First-principles data

Q: What does HSE06 give for Ba<sub>3</sub>SnO<sub>5</sub> in I4/mcm, #140?
A: The electronic part of the relative permittivity (ε<sub>el</sub>) is 3.66, the refr. index is 1.91, the refractive index anisotropy (Δn) is 0.013, the below-bandgap Fresnel reflectance is 0.098 and the α<sub>el</sub> is 18.6 Å³ per formula unit.

Q: What does r²SCAN give for Zr3Ni4Sb2As2 in I-42m?
A: The electronic part of the relative permittivity (ε<sub>el</sub>) is 18.2, the ε<sub>ionic</sub> is 3.73, the refr. index is 4.26, the refractive index anisotropy (Δn) is 0.140, the below-bandgap Fresnel reflectance is 0.385 and the α<sub>el</sub> is 42.0 Å³ per formula unit.

Task: estimate the HSE06 result for CsMgPO<sub>4</sub>·6H<sub>2</sub>O in F-43m, #216.
Answer: electronic part of the relative permittivity (ε<sub>el</sub>) 2.20, refr. index 1.48, refractive index anisotropy (Δn) 0.000, below-bandgap Fresnel reflectance 0.038 and α<sub>el</sub> 17.1 Å³ per formula unit

Q: What does HSE06 give for Ba<sub>3</sub>Al<sub>3</sub>P<sub>5</sub> in R-3c, #167?
A: The electronic part of the relative permittivity (ε<sub>el</sub>) is 7.00, the refr. index is 2.65, the refractive index anisotropy (Δn) is 0.033, the below-bandgap Fresnel reflectance is 0.204 and the α<sub>el</sub> is 47.3 Å³ per formula unit.